Computed values

The (211) surface of Sc2CdGe2 (P4/mbm) was studied in r2SCAN, where its WF equals 3.99 eV.
Within r2SCAN, a (11-22)-oriented surface of Al3Ta5C (No. 193) is found to have a surface energy per unit area of 2.58 J m-2.
Within r²SCAN+rVV10, a (001)-oriented surface of AlHg2AgTe4 (No. 121) is found to have a valence band maximum below the vacuum level of 5.34 eV.
SnPO4F (No. 62) was studied in r2SCAN, where its total magnetic moment per atom equals 0.00 μ_B/atom.